1. pair of neutral K and Ti atoms in vacuum, unrestricted formalism, lowest electronic state obtained: scalar-relativistic Hartree-Fock (remark: unlike r2SCAN's) difference between the numbers of majority- and minority-spin electrons at 0.4 Å 3
2. gas-phase reaction ZrCp(NMe2)3 + NH3 → Zr(NH2)(NMe2)3 + CpH: PBE0-D3(BJ) magnitude of the imaginary vibrational frequency at the first-order saddle point 791 cm⁻¹, length of the N-H bond being cleaved at the first-order saddle point 1.504 Å, length of the Zr-C bond being cleaved at the first-order saddle point 3.892 Å, d(C-H) of the forming bond in the transition state 1.277 Å, d(Zr-N) of the forming bond in the transition state 2.178 Å
3. disordered RuO2 layer on Ru(0001), with 3.8 OH per nm² (a model of ruthenium's native oxide), reaction OH* + Hacac → acac* + H2O (Hacac = acetylacetone (enol)), 1.57 nm² cell, gas at 10 Pa: transition-state theory on rev-vdW-DF2//r2SCAN+rVV10 (remark: this method missed its lab check on sticking probabilities; an unconfirmed saddle; its electronic state is in doubt; one patch of a glass that a learned potential made; with estimated vibrations) log10(r_net / s⁻¹) per site at 150 °C, competing reactions neglected 1.0, log10(r_net / s⁻¹) per site at 250 °C, competing reactions neglected 0.5, log10(r_net / s⁻¹) per site at 350 °C, competing reactions neglected 0.1, log10(r_net / s⁻¹) per site at 450 °C, competing reactions neglected -0.1
4. (1 0 2) Ni2Si surface (Pnma), outer planes as cut: Si/Si/Si/Si at depths of 0.0/0.1/0.2/0.3 Å, axes: 5.0 × 3.7 × 7.0 Å: rev-vdW-DF2 (remark: not checked against measurements) work function 4.89 eV [measured: Ni2Si (Pnma): work function = 4.94 eV]
5. the gas-phase ion-pair formation e⁻ + HfCl3(NCO) → HfCl3⁺ + NCO⁻ + e⁻: r2SCAN-D4//ωB97X-D3(BJ) (remark: not checked against measurements) 0 K thermochemical threshold energy 9.79 eV
6. gas-phase dissociative ionization e⁻ + HfCl3(OtBu) → HfCl3 + OtBu⁺ (rearranged) + 2 e⁻: PBE0-D3(BJ)//ωB97X-D3(BJ) (remark: not checked against measurements) 0 K thermochemical threshold energy 11.28 eV
7. Pca21-phase Hf0.5Zr0.5O2 doped with 6.25% Gd and 3.12% Ti (cation-site basis) and containing 1.56% compensating O vacancies (O-site basis), zero stress, single Zr15Hf14Gd2TiO63 SQS, homogeneous polarization switching via the tetragonal phase: r2SCAN+rVV10 (remark: this method missed its lab check; real films switch at far lower fields) forward-switching intrinsic Ec, from the steepest gradient of the energy–polarization path 9.1 MV/cm, intrinsic coercive field from max. dE/dP along the path, backward switching 9.1 MV/cm
8. Ru (P63/mmc), Mo diffusing by the vacancy mechanism, substituting for Ru, as a complex with a vacant Ru site: r2SCAN QTAIM charge of Mo in the ground-state configuration 0.83 e, magnetic moment of the molybdenum atom in the minimum-energy configuration 0.0 Bohr magnetons, relaxation volume Ω_rel of the lowest-energy state -2.4 Å³, d_min(Mo-Ru) in the lowest-energy configuration 2.62 Å